Calculated properties

DFT-PBEsol gives alpha-Mn2O3 in Ia-3 (+1.5% uniaxial strain along [001]) a net moment of 1.60 μB per atom.

HSE06@PBE gives SrPbCl4 in R-3m (+3% uniaxial strain along [11-20]) a calculated band gap of 5.32 eV.